r2SCAN+rVV10 gives the (001) surface of InSn$_2$Cl$_5$ (#140) a VBM depth below vacuum of 6.27 eV. r²SCAN gives the (100) surface of TeO$_2$ (#92) a VBM depth below vacuum of 6.53 eV. r²SCAN gives the (010) surface of CuBSe$_2$ (#33) a VBM depth below vacuum of 5.20 eV. r²SCAN predicts that the (100) surface of TlSc$_3$Te$_5$ (#12) has a VBM depth below vacuum of 4.99 eV.